First-principles data

(011) orthorhombic perovskite barium zirconium sulfide surface
functional: r2SCAN+rVV10
surface energy σ: 0.81 J/m²

LaMgSi in P6₃/mmc
functional: r²SCAN
ρ: 4.20 g/cc
decomposition energy ΔEd (compound minus competing phases): 85 meV atom⁻¹
atomization energy per atom: 3.96 eV per atom
DOS at the Fermi level: 0.40 per eV per atom

TlBiCl6 in R-3
functional: vdW-DF3-opt2
calculated lowest direct bandgap: 1.79 eV

TiVTc2 in Fm-3m
functional: r2SCAN+rVV10
ρ: 8.72 g/cc
decomposition energy ΔEd (compound minus competing phases): -14 meV atom⁻¹
atomization energy per atom: 6.29 eV per atom
DOS at the Fermi level: 0.70 per eV per atom

ScHfO2Br2 in Pmm2
functional: HSE06+D3
calculated lowest direct bandgap: 1.18 eV
ρ: 5.86 g/cc
decomposition energy ΔEd (compound minus competing phases): 175 meV atom⁻¹

Cs₃CdCl₅ in I4/mcm
functional: r2SCAN+rVV10
formation energy per atom: -2.05 eV per atom

SbO(PO4) in C2/c
functional: DFT-LDA
ρ: 4.53 g/cc

GaP–GaAs alloy (40% GaAs) doped with Mg to 10^18 cm⁻³, grown at 1000 °C, anion share 0.77 and a hydrogen partial pressure of 10^−4 bar, with a post-growth anneal at 600 °C
functional: VASP (PBEsol)
log10 of the free hole concentration p in cm⁻³: 17.91
log₁₀ of the solute saturation concentration in cm⁻³: 19.65
chemical potential excess over saturation: -0.561 eV

Na2PO3 in C2/m
functional: r²SCAN
cell volume per atom: 13.0 Å³/atom

C5H3O4 in P21/c
functional: r²SCAN
net magnetic moment μ: 0.00 μ_B/atom

alpha-PbO2 in Pbcn
functional: r2SCAN+rVV10
ρ: 9.79 g/cc
decomposition energy ΔEd (compound minus competing phases): -57 meV atom⁻¹
atomization energy per atom: 3.96 eV per atom
lab value: density 9.67 g/cm³ (α); PbO2 (P42/mnm): cohesive energy 232 kcal/mol

cesium tin fluoride in R3m
functional: HSE
calculated bandgap energy: 4.13 eV

(110) K₇LiSc₈Cl₁₆F₁₆ surface in C2
functional: r²SCAN
remark: perhaps lowered by a distortion
surface energy σ: 0.42 J/m²

SrPtP in P6₃/mmc
functional: r²SCAN
cell volume per atom: 22.0 Å³/atom

(100) V₈Pt surface in I4/mmm
functional: GGA-PBE
surface energy σ: 2.67 J/m²

TiHg in P4/nmm, (001) surface
functional: r2SCAN+rVV10
work function Φ: 4.03 eV

TmAgS₂ in I4₁md
functional: r²SCAN
formation energy per atom: -1.55 eV per atom

CsCuAu₂S₂ in P-31m
functional: r2SCAN+rVV10
ρ: 6.65 g/cc
decomposition energy ΔEd (compound minus competing phases): 12 meV atom⁻¹
atomization energy per atom: 3.67 eV per atom

SrPbGaF7 in C2/m
functional: r²SCAN
ρ: 5.60 g/cc
decomposition energy ΔEd (compound minus competing phases): -1 meV atom⁻¹
atomization energy per atom: 4.59 eV per atom

YNi3 in R-3m, interstitial H
functional: r²SCAN
binding energy Eb of one inserted H atom: 0.20 eV
relaxation volume of one H interstitial: 3.2 Å³
net cell magnetic moment change ΔM for one added H atom: -0.57 μB

(110) PX-phase lead titanate surface
functional: r2SCAN+rVV10
ionization potential: 5.31 eV
lab value: PbTiO3 (P4mm): ionisation energy 6.9 eV (valence band maximum relative to vacuum)

Ba₂YAlPo₅ in Cmc2₁
functional: HSE
calculated lowest direct bandgap: 1.14 eV

crystal of ZnTe grown at anion share 0.3 and a temperature of 1000 °C, with phosphorus doping of 10^17.9 per cm³
functional: VASP (PBEsol with hybrid band edges)
log10 of the free hole concentration p in cm⁻³: 17.79
acceptor binding energy: 0.0447 eV
chemical potential excess over saturation: -0.716 eV

CaPdAl₂ in Cmcm
functional: r²SCAN
net magnetic moment μ: 0.00 μ_B/atom